DFT results

Mg2LaZn4 in I4/mmm, neutral Mg vacancy, 28-atom cell | DFT (r2SCAN) | average outward displacement of the defect's nearest neighbors: -0.187 Å | maximum host-atom displacement Δr_max: 0.382 Å
Zr5TiZn6 in Cmmm | r2SCAN+rVV10 | formation energy: -0.31 eV atom⁻¹
Y4HfN5 in I4/m | PET-OMAD-S (machine-learned potential) | Hill shear modulus: 140.0 GPa | VRH Young's modulus: 340.4 GPa | elastic modulus C11: 391.9 GPa | elastic modulus C12: 106.3 GPa | elastic modulus C13: 98.88 GPa | elastic modulus C33: 404.4 GPa
chalcopyrite AgGaSe2 | mTASK | calculated widest DOS gap near the Fermi level E_F: 1.560 eV | calculated ε(lowest unoccupied) − ε(highest occupied): 1.560 eV; vs expt.: band gap = 1.8 eV (chalcopyrite, 298 K)
Sr2Au5Al5 in Pmmm, In at the Al position (next to 3 Al and 5 Au), on 1 of 10 sublattice sites | DFT (r2SCAN) | lattice parameter a: 4.368 Å | unit-cell parameter b: 5.618 Å | unit-cell parameter c: 9.978 Å | ⟨d⟩ from the doped site to its 8 NNs: 2.875 Å | relative change in volume per atom: 1.793 %
In5Ga2Sn4 in C2/m, neutral In vacancy defect (9-fold site), 33-atom supercell, referenced to the pure elements | DFT (PBEsol) (remark: doubtful) | energy of formation: 0.30 eV
Ti3GaN in R-3m | TASK | density of states N(E) averaged over approximately E_F ± 0.4 eV: 0.969 states/eV per atom
CaCoGa4 in Pmma, neutral Co vacancy defect, supercell size: 24 atoms | DFT (r2SCAN) | average outward displacement of the defect's nearest neighbors: -0.006 Å | maximum host-atom displacement Δr_max: 0.270 Å
Mg2Pd3Sb in P-3m1 | PET-OMat-S (machine-learned potential) | elastic modulus C44: 25.31 GPa | ν_H: 0.369 | speed of sound (longitudinal, polycrystalline): 4.193 km s⁻¹ | transverse sound velocity v_t of the polycrystalline aggregate: 1.911 km s⁻¹ | Debye temperature Θ_D from the average sound velocity: 249.1 K
ScInAlN3 in P2/m, Sn at the Al position, on 1 of 4 sublattice sites | DFT (PBEsol) | ΔE_sub: 3.37 eV
ZrPt6Ag in P4/mmm | hybrid DFT (HSE06) | density of states N(E) averaged over approximately E_F ± 0.4 eV: 0.628 states/eV per atom | Hill shear modulus: 74.96 GPa | VRH Young's modulus: 202.4 GPa | elastic modulus C11: 299.9 GPa | elastic modulus C12: 191.0 GPa | elastic modulus C13: 188.2 GPa
Fe2Ga3 in P-3m1 | PBEsol+DMFT | maximum long-time d-shell magnetic moment in the paramagnetic phase: 1.364 Bohr magnetons | instantaneous d-shell moment (maximum over sites): 2.095 Bohr magnetons | quasi-particle mass in units of the bare band mass: 3.274
Ba8ZnGa2 in C2/m | r2SCAN+D4 | formation energy: -0.18 eV atom⁻¹
Sc2SnN in P63/mmc | hybrid DFT (HSE06) | density of states N(E) averaged over approximately E_F ± 0.4 eV: 0.267 states/eV per atom
(11-20) InAl4N2P3 surface in R3m, thickness t = 3.6 Å | DFT (r2SCAN) | calculated minimum direct energy gap: 2.292 eV
LiNbO3-type ZnTiO3 in R3c, Zr at the Ti position, on 1 of 8 sublattice sites | DFT (r2SCAN) | lattice parameter a: 5.110 Å | unit-cell parameter c: 13.85 Å | ⟨d⟩ from the doped site to its 3 NNs: 2.022 Å | relative change in volume per atom: 1.826 %
Sn2Ge3 in Cm, neutral Ge vacancy (next to 3 Ge and 1 Sn), 30-atom cell | DFT (PBEsol) (remark: doubtful: a label or description may not fit the structure that was computed) | average outward displacement of the defect's nearest neighbors: -0.514 Å | maximum host-atom displacement Δr_max: 2.305 Å
NbW2MoS8 in Pmm2, Bi at the W position (site 2 of 2), on 1 of 4 sublattice sites | rev-vdW-DF2 | lattice parameter a: 3.318 Å | unit-cell parameter b: 12.01 Å | unit-cell parameter c: 5.751 Å | ⟨d⟩ from the doped site to its 6 NNs: 2.653 Å | relative change in volume per atom: 5.327 %
PtAl4Si in R-3m, (10-10) surface, 4.9 Å film | DFT (PBEsol) | calculated band gap E_g: 0.00 eV
Mg2Cd3ZnS6 in P3m1, Cu at the Cd position (site 1 of 3), on 1 of 12 sublattice sites | DFT (PBEsol) | ΔE_sub: 1.52 eV
YCuAs2 in I4/mmm, (100) surface, 5.8 Å film | DFT (r2SCAN) | vacuum work function: 4.54 eV
(1 1 0) Hf2NbCN2 surface in I4mm, thickness t = 9.0 Å | DFT (PBEsol) | vacuum work function: 2.85 eV
Sn4Si3Ge5 in Cm, Ga at the Sn position (site 2 of 4), 25% Ga substitution | LAK | density of states N(E) averaged over approximately E_F ± 0.4 eV: 0.191 states/eV per atom
Pb2AlTaO6 in R-3 | DSH | calculated widest DOS gap near the Fermi level E_F: 4.176 eV | calculated ε(lowest unoccupied) − ε(highest occupied): 4.176 eV